Calculations on Ni2TeO6 [P-31m] with r²SCAN+rVV10 yield a formation energy from the elements of -1.0 eV per atom.
With rev-vdW-DF2, we obtain for (N4H4)(Cl2)2 [P-1] a formation energy from the elements of 0.0 eV per atom.